Calculated properties

Within PBEsol, the neutral Vac_Ni defect (site 1 of 4) in trigonal Sc3Ni8In [P3m1, trigonal] (36-atom cell, μi = μi(pure element)) is found to have a formation enthalpy of 1.99 eV.
Within r2SCAN+rVV10, the neutral Vac_Mn defect in tetragonal YMn2Al5 [I4/mmm, tetragonal] (32-atom cell, μi = μi(pure element)) (remark: doubtful: it includes the strain energy of another functional's geometry) is found to have a formation enthalpy of 1.47 eV.
Within B3LYP, the Ge_P defect in orthorhombic NaHgPO4 [Cmcm, orthorhombic] (1 of 4 replaced) is found to have a calculated widest DOS gap near the Fermi level EF of 1.597 eV, a net magnetic moment of the simulation cell (spin only) of 1 μ_B and a largest atomic spin magnetic moment of 0.445 μ_B.
Within r2SCAN, the Mg_Si defect (9-fold site) in orthorhombic Nb5Si3 [Fmmm, orthorhombic] (1 of 12 replaced) is found to have a lattice parameter a of 9.366 Å, a b lattice parameter of 9.347 Å, a c-axis lattice parameter of 11.89 Å, a mean dopant-site bond length (CN = 9) of 2.669 Å and a ΔV_atom/V_atom of 1.044 %.
The (11-20) surface of LiBC [P63/mmc] (5.5 Å film) was studied in HSE06@PBE, where its calculated minimum direct band gap equals 1.421 eV.
A neutral Cu vacancy in MgCuO2 [Cmme] (32-atom cell) was studied in mTASK, where its density of states within about 0.4 eV of the Fermi energy equals 0.296 states/eV per atom.
Au3TaSeS3 [R3m] was studied in PET-OMat-S (machine-learned potential), where its B0 equals 31 GPa.
Within PBEsol, a (100)-oriented tetragonal Ag2In2Sn surface [P4/mbm, tetragonal] (d_slab = 4.1 Å) is found to have a vacuum work function of 4.05 eV.
The neutral N_i defect in orthorhombic Ta6NbN7 [Amm2, orthorhombic] (28-atom cell, μi = μi(pure element)) was studied in r2SCAN+SOC, where its formation enthalpy equals 5.43 eV.
tetragonal CdRh4Zn2Ge [P4/mmm, tetragonal] was studied in HSE06, where its density of states within about 0.4 eV of the Fermi energy equals 0.263 states/eV per atom.
Within vdW-DF, a (001)-oriented tetragonal Mg4LaIr2 surface [P4_2/mnm, tetragonal] (d_slab = 10.0 Å) is found to have a density of states within about 0.2 eV of the Fermi energy of 0.436 states/eV per atom.
The In_Ag defect (next to 5 Ag and 7 Au) in monoclinic Au7Ag5 [C2/m, monoclinic] (1 of 15 replaced) was studied in HSE06 (remark: doubtful), where its density of states within about 0.4 eV of the Fermi energy equals 0.204 states/eV per atom.
Within TM, Hf substituting for Y in Y2LuAlO6 [R-3] (1 in 8) is found to have a net magnetic moment of the simulation cell (spin only) of 1 μ_B and a largest atomic spin magnetic moment of 0.282 μ_B.
A nanosheet of orthorhombic Ga2Te5 [Cmc2_1, orthorhombic] (2L) was studied in MVS (remark: doubtful), where its E_vac − E_CBM equals 3.96 eV.
The neutral Vac_Hf defect (site 1 of 2) in triclinic Hf2TiMo3N6 [P1, triclinic] (36-atom cell, μi = μi(pure element)) was studied in r2SCAN, where its formation enthalpy equals 3.91 eV.
The neutral Vac_Ge defect in orthorhombic Cu2HgGeSe2Te2 [Fmm2, orthorhombic] (32-atom cell, μi = μi(pure element)) was studied in r2SCAN, where its formation enthalpy equals 1.71 eV.
The P_Se defect (site 2 of 5) in trigonal Hf5S3Se5Te2 [P3m1, trigonal] (1 of 15 replaced) was studied in r2SCAN+D3(BJ), where its lattice parameter a equals 3.740 Å, its c-axis lattice parameter equals 31.27 Å, its mean dopant-site bond length (CN = 3) equals 2.496 Å and its ΔV_atom/V_atom equals -0.454 %.
Within HSE06, a (110)-oriented orthorhombic CaLaNiCu surface [Amm2, orthorhombic] (d_slab = 5.7 Å) is found to have a vacuum work function of 2.48 eV.
Within vdW-DF-cx, CsRbCd8P4Bi2 [C2/m] (remark: doubtful: it includes the strain energy of another functional's geometry) is found to have an E_form of -0.13 eV/atom.
Within HSE06, the neutral Vac_Se defect (site 4 of 4) in monoclinic Mg4CdZnSe6 [P2/m, monoclinic] (simulation box of 24 atoms) (remark: doubtful) is found to have a calculated widest DOS gap near the Fermi level EF of 0.513 eV.
a (010)-oriented orthorhombic Nb5Mo surface [Cmmm, orthorhombic] (d_slab = 6.8 Å) was studied in LDA (VWN), where its density of states within about 0.2 eV of the Fermi energy equals 1.171 states/eV per atom.
Ge substituting for Sn in CdSnO3 [Pnma] (1 in 8) was studied in LDA (remark: doubtful: it includes the strain energy of another functional's geometry), where its substitutional energy equals 0.06 eV.
Within rVV10, a neutral B interstitial in Ga4BAs5 [I-4] (40-atom cell) is found to have a calculated widest DOS gap near the Fermi level EF of 0.780 eV and a calculated E_gap (HOMO-LUMO) of 0.000 eV.
Within PET-OMat-S (machine-learned potential), the neutral Vac_Al defect in D019 Ti3Al (in the aluminum-rich limit, using a cell of 24 atoms) is found to have a formation enthalpy of 3.25 eV.
The Sr_Nb defect in cubic Nb3Sn (1 of 24 replaced) was studied in HSE06, where its substitutional energy equals 3.20 eV.
Within r2SCAN, a (100)-oriented tetragonal CaAg2GeSi surface [I4mm, tetragonal] (d_slab = 8.5 Å) is found to have a surface formation energy of 1.05 J/m².
Within PBEsol, tetragonal La3Cu2Zn [P4/mmm, tetragonal] is found to have a B0 of 57 GPa.
a (010)-oriented monoclinic Ga2PAs surface [P2_1/m, monoclinic] (d_slab = 9.8 Å) was studied in MS-B86bl (remark: doubtful: it includes the strain energy of another functional's geometry), where its surface formation energy equals 0.69 J/m².
a (10-10)-oriented hexagonal Mg6ZnIn2 surface [P-62m, hexagonal] (d_slab = 14.0 Å) was studied in r2SCAN, where its mean nearest-neighbour distance equals 2.884 Å, its film thickness measured between the outermost atomic centers equals 12.04 Å and its shortest interatomic contact equals 2.757 Å.
a (100)-oriented monoclinic Ca3HfZr2N6 surface [C2/m, monoclinic] (d_slab = 7.0 Å) was studied in HSE06, where its ionization potential (IP) equals 3.72 eV.
Within Hartree-Fock, the K_Sr defect in orthorhombic Sr2SnO4 [Cmce, orthorhombic] (1 of 8 replaced) is found to have a calculated E_gap (HOMO-LUMO) of 11.71 eV.
Within PBEsol, a (001)-oriented orthorhombic Sr3SeTe2 surface [Immm, orthorhombic] (d_slab = 13.8 Å) is found to have a surface formation energy of 0.60 J/m².